Computed values

| Compound | Symmetry | System | experiment | Method | Remark | Average electron effective mass [m₀] |
|---|---|---|---|---|---|---|
| rutile (TiO2) | - | +3.6% shear strain between [110] and [001] | unstrained TiO2 (anatase, I41/amd): electron mass = 1 m_e (smallest effective mass, slightly oxygen-deficient) | AM05 | doubtful | 0.81 |
| Sn2PO4Cl | No. 40 | - | - | PBEsol | doubtful | 0.57 |
| RbNaPb2Br6 | P4/mmm | - | - | revPBE+D3(BJ) | - | 0.18 |
| calcite-type MgCO3 | - | +3% biaxial strain in the (11-20) plane, other dimensions held | - | PBE | - | 1.07 |
| W2SeTe3 | P-3m1 | P-3m1 order with 20% unlike pairs | - | LDA | - | 0.52 |
| HfGe2TiO8 | No. 12 | +2% biaxial strain in the (010) plane | - | PBEsol | - | 0.45 |
| Na2Li2OS | No. 160 | - | - | PBE+D3 | - | 0.38 |
| ZrSiC2 | No. 186 | - | - | LDA | - | 0.48 |